* a-SiOₓ (x = 1.75, Si40O70 model), reaction Si-O + HCl → Si-Cl + H-O of one molecule with one Si-O bond, site selected as typical, Si–O distance 1.63 Å, first shell of 4 O for the attacked Si and 2 Si for the leaving O, Si–O–Si = 137°: r2SCAN on r2SCAN+rVV10 geometries (remark: barely checked against measurements; the glass is a bond-switching model; probably about 0.2 eV too low, to judge by coupled cluster on molecules) TS energy (relative to the isolated molecule and bare glass) 1.75 eV, activation energy relative to the molecule's lowest-energy state next to the bond 1.73 eV
* amorphous La2Si2O7, reaction Si-O + NH3 → Si-NH2 + H-O of one molecule with one Si-O bond, at one 1.61 Å bond picked as typical, with the attacked Si bonded to 4 O, and the leaving O to 1 Si and 2 La at angles of 95° and 139° to the bond: PBE0-D3(BJ) on r2SCAN+rVV10 geometries (remark: barely checked against measurements; a learned potential made the glass; other bonds change too; probably about 0.2 eV too low, to judge by coupled cluster on molecules; the search is unsure in glasses with a metal; the attacked bond doesn't fully break) TS energy (relative to the isolated molecule and bare glass) 2.19 eV
* Zn2SiO4 glass, reaction Si-O + NH3 → Si-NH2 + H-O of one molecule with one Si-O bond, one site chosen for a low-lying TS, bond length 1.6 Å, attacked Si neighbors: 4 O, leaving O neighbors: 1 Si + 1 Zn, Si–O–Zn angle: 109°: PBE0-D3(BJ) on r2SCAN+rVV10 geometries (remark: barely checked against measurements; a learned potential made the glass; other bonds change too; probably about 0.2 eV too low, to judge by coupled cluster on molecules; the search is unsure in glasses with a metal; leaves out any barrier to the bond's final parting; includes a lasting rearrangement of the glass) TS energy (relative to the isolated molecule and bare glass) 0.23 eV
* hydrogenated amorphous silicon carbonitride (SiCN:H) with 21% H (modelled as Si46N32C26H28), reaction Si-N + H2 → Si-H + H-N of one molecule with one Si-N bond, at one 1.81 Å bond picked as typical, with the attacked Si bonded to 3 N and 1 C, and the leaving N to 3 Si at angles of 113° and 121° to the bond: PBE0-D3(BJ) on r2SCAN+rVV10 geometries (remark: barely checked against measurements; the glass is a bond-switching model; other bonds change too; this glass's gap and easiest reactions may be those of defects; probably about 0.2 eV too low, to judge by coupled cluster on molecules) TS energy (relative to the isolated molecule and bare glass) 2.31 eV, activation energy relative to the molecule's lowest-energy state next to the bond 1.85 eV
* Cl-Si(100) surface (2×1, 1 Cl on each dimer atom), etch step Cl(g) → Cl (on the site's own Si), with the surface's Ge-Si parted (the first reaction of Cl• near the Si-Si back bond of (*Ge)(*Si)SiCl2; once the site has reacted with 1 Cl2; Ge in place of one of the site's Si neighbours), simulation cell of 1.18 nm²: rev-vdW-DF2//r2SCAN+rVV10 (remark: r2SCAN+rVV10 missed its lab check on barriers; another bond may react more easily; includes the strain of a crowded layer; semilocal DFT tends to lower or remove radicals' barriers; without the halogen atom's spin-orbit coupling) TS energy relative to isolated reactants -0.56 eV
* InGaZnO4 glass, reaction In-O + H2 → In-H + H-O of one molecule with one In-O bond, one In–O bond (2.2 Å, chosen for a low saddle-point energy), In under attack 5-fold coordinated by O, leaving O shared by 2 Zn and 2 In at 103°, 104° and 105° to the bond: rev-vdW-DF2 on r2SCAN+rVV10 geometries (remark: barely checked against measurements; a learned potential made the glass; other bonds change too; probably about 0.2 eV too low, to judge by coupled cluster on molecules; the search is unsure in glasses with a metal; reducing the cations instead may be far more favourable; includes a lasting rearrangement of the glass) TS energy (relative to the isolated molecule and bare glass) 1.04 eV
* borophosphosilicate glass with three B and two P to 14 Si (modelled as Si28B6P4O75), reaction B-O + CH3OH → B-OCH3 + H-O of one molecule with one B-O bond, lowest found in a search over such bonds: PBE0-D3(BJ) on r2SCAN+rVV10 geometries (remark: barely checked against measurements; the glass is a bond-switching model; probably about 0.2 eV too low, to judge by coupled cluster on molecules) TS energy (relative to the isolated molecule and bare glass) 0.40 eV
* amorphous SiO2 network averaging 1/6 OH group per Si atom (model stoichiometry Si36O75H6), reaction Si-OH + CH3OH → Si-OCH3 + H2O of one molecule with one Si-OH bond, single site chosen for low TS energy, bond length: 1.61 Å, attacked Si coordination: 4 O, leaving O coordination: 1 H + 1 Si, bond angle at that O: 121°: r2SCAN on r2SCAN+rVV10 geometries (remark: barely checked against measurements; the glass is a bond-switching model; probably about 0.2 eV too low, to judge by coupled cluster on molecules; the highest of 2 saddles; includes a lasting rearrangement of the glass) TS energy (relative to the isolated molecule and bare glass) 0.98 eV
* Si0.5Ge0.5(100)-(2×1), with one Cl on each dimer atom, etch step (*Ge)(*Si)GeCl2 + Cl(g) → (*Si)GeCl3 + *Ge• (Cl• breaking the Ge-Ge back bond; once the site has reacted with 1 Cl2), at a site where one Ge atom starts bonded to Cl at 2.18, Cl at 2.27, Si at 2.44, Ge at 2.53 Å, 1.22 nm² cell: HSE06-D3(BJ)//r2SCAN+rVV10 with a CCSD(T) cluster correction (remark: this method missed its lab check on barriers; includes the strain of a crowded layer; one random arrangement of the alloy; semilocal DFT tends to lower or remove radicals' barriers; the saddle may be that of another motion; without the halogen atom's spin-orbit coupling) transition state energy with respect to the separated reactants -0.07 eV
* Si-rich a-SiN:H with 13 at.% H (Si52N56H16 model), reaction Si-Si + H2 → Si-H + H-Si of one molecule with one Si-Si bond, a single Si–Si bond, 2.37 Å, chosen for a low product, whose attacked Si has 3 N and 1 Si nearest neighbours and whose leaving Si has 3 N and 1 Si at angles of 98°, 98° and 117° to it: r2SCAN+rVV10 (remark: barely checked against measurements; the glass is a bond-switching model; probably about 0.2 eV too low, to judge by coupled cluster on molecules; the highest of 2 saddles) TS energy (relative to the isolated molecule and bare glass) 3.09 eV, activation energy relative to the molecule's lowest-energy state next to the bond 3.16 eV
* Ge(100)-(2×1) saturated with coadsorbed OH and H (one of each per dimer, OH in a same-side arrangement along the row), etch step (*Ge)2(*GeH)Ge(OH) + HCl(g) → (*Ge)2GeCl(OH) + *GeH2 (HCl breaking the Ge-Ge dimer bond), the Ge whose 2.51 Å bond is severed, initially bonded to O (1.80 Å) and Ge (2.44, 2.45, 2.51 Å), simulation cell of 1.28 nm²: HSE06-D3(BJ)//r2SCAN+rVV10 with a ωB97M-V cluster correction (remark: r2SCAN+rVV10 missed its lab check on barriers; a higher saddle may lie on the way; a lower path may exist) TS energy relative to isolated reactants 1.19 eV, backward barrier 1.92 eV
* CaMgSi2O6 glass, reaction Mg-O + NH3 → Mg-NH2 + H-O of one molecule with one Mg-O bond, averaged over 3 representative bonds: r2SCAN+rVV10 (remark: barely checked against measurements; a learned potential made the glass; probably about 0.2 eV too low, to judge by coupled cluster on molecules; the search is unsure in glasses with a metal; many such bonds gave no path; at some sites the attacked bond doesn't fully break; at some sites the product is barely a minimum) TS energy (relative to the isolated molecule and bare glass) 1.70 eV
* clean NiO(100) slab, ligand transfer O* + SOCl2 → O-SOCl* + Cl*, which hands Cl to a top Ni atom (originally bonded to 5 O), surface area of 1.38 nm² per cell: rev-vdW-DF2//r2SCAN+rVV10 (remark: not checked against measurements; a higher saddle may lie on the way; the saddle covers only a later part of the step; the saddle may be that of another motion) transition state energy with respect to the separated reactants -1.34 eV
* amorphous Si3N4 with 4.3 NH2 and 4.3 NH per nm², etch step (*N)3SiF + HF(g) → (*N)2SiF2 + *NH (HF breaking the Si-N back bond, with a neighbouring group of the surface as the proton's relay), at the Si that starts bonded to F at 1.61, N at 1.74, N at 1.74 and N at 1.75 Å, whose 1.74 Å bond breaks, 1.16 nm² cell: r2SCAN+rVV10 (remark: this method missed its lab check on barriers; a higher saddle may lie on the way; its edge-sharing tetrahedra may be unusually reactive; one patch of a glass that a learned potential made; one site of one small amorphous model; the saddle covers only a later part of the step; the surface is metastable, as it has a lower form) TS energy relative to isolated reactants 1.03 eV
* H-passivated InN(0001) (2×2) surface with N adatoms, reaction NH2(g) + H* → NH3(g) (abstraction by a radical) at a surface N adatom, A = 1.30 nm² per surface cell: RPBE//r2SCAN+rVV10 (remark: r2SCAN+rVV10 missed its lab check on barriers) E_TS relative to separated reactants -0.43 eV, E_b,rev referenced to the adsorbed products 0.04 eV
* amorphous Al2SiO5, reaction Al-O + HCl → Al-Cl + H-O of one molecule with one Al-O bond, at one 1.75 Å bond picked as typical, with the attacked Al bonded to 4 O, and the leaving O to 1 Si and 2 Al at angles of 116° and 150° to the bond: r2SCAN+rVV10 (remark: barely checked against measurements; a learned potential made the glass; probably about 0.2 eV too low, to judge by coupled cluster on molecules; the search is unsure in glasses with a metal; the attacked bond doesn't fully break; a higher saddle may lie on the way) TS energy (relative to the isolated molecule and bare glass) 4.11 eV, activation energy relative to the molecule's lowest-energy state next to the bond 0.55 eV